At the r²SCAN+rVV10 level, an unsupported 6-cation-layer Hf0.5Zr0.5O2 (001) slab cleaved from the monoclinic P21/c phase (Hf and Zr in alternate planes, 2×1 cell, bare, doped with 1 N for O and 1 F for O per 53 Å² cell, dopants in the outermost cation layer at the face with the lower vacuum level before doping) (remark: not checked against measurements) shows an E_sol(N), HF and NH3 consumed, H2O released of 0.988 eV per N and a change in vacuum level difference upon doping (initially higher-E_vac face minus initially lower-E_vac face) of 0.13 eV.